Calculated properties

We ran r2SCAN on interstitial Na at the threading mixed (a+c) dislocation in ZnO (P63mc, No. 186) (slip vector 1/3⟨11-23⟩, slip plane (1-100), line sense [0001], minimum-energy core found, single defect in a cell 10.4 Å long along the line) and found that its distance from Na to its nearest atom (in the bulk, charge +1) is 2.15 Å and its Löwdin charge of Na (in the bulk, charge +1) is 0.68 e. We ran r2SCAN on undissociated screw dislocation with interstitial Na at its core, in CdTe (F-43m, No. 216) (Burgers vector 1/2⟨110⟩, line along ⟨110⟩, core structure: shuffle set, in the middle of a six-membered ring, one defect per 18.5 Å of line) and found that its distance from Na to its nearest atom (in the bulk, charge +1) is 3.07 Å and its Löwdin charge of Na (in the bulk, charge +1) is 0.57 e.